Calculated properties

Within HSE06+D3(BJ), TaWS3Te in P3m1 is found to have an average DOS within approximately ±0.2 eV of the Fermi level of 0.341 states/eV per atom.
In4NP2Sb in P-4m2 was studied in TM, where its average DOS within approximately ±0.2 eV of the Fermi level equals 0.099 states/eV per atom.
CaLuRh2 in P4/mmm was studied in hybrid DFT (HSE06) (remark: doubtful), where its average DOS within approximately ±0.2 eV of the Fermi level equals 0.302 states/eV per atom and its average band velocity magnitude at EF equals 7.305 10⁵ m/s.
Within r2SCAN+SOC, Pt2B in P63/mmc ([0001], [11-20] shear strain component = +3.38%) is found to have an average DOS within approximately ±0.2 eV of the Fermi level of 0.545 states/eV per atom, an E(ε) − E(0) of -0.998 meV atom⁻¹ and a shear stress of -0.544 GPa.
CuAg4In3 in P-6m2 was studied in HSEsol (remark: doubtful), where its average DOS within approximately ±0.2 eV of the Fermi level equals 0.318 states/eV per atom.
Within DFT (PBEsol), LaYPtZn in Amm2 is found to have an average DOS within approximately ±0.2 eV of the Fermi level of 0.923 states/eV per atom, an average band velocity magnitude at EF of 2.908 10⁵ m/s, a Hill shear modulus of 21.02 GPa, an E_VRH of 57.67 GPa, an unscreened plasma energy averaged over polarisation directions of 3.442 eV and a direction-averaged ρλ of 15.72 10⁻¹⁶ Ω m².
Within hybrid DFT (HSE06), HfTaW4 in Cmmm (constrained to the TiTaW4 lattice) is found to have an average DOS within approximately ±0.2 eV of the Fermi level of 0.485 states/eV per atom.
Within vdW-DF-cx, TaWMoN3 in R3 is found to have an average DOS within approximately ±0.2 eV of the Fermi level of 0.489 states/eV per atom.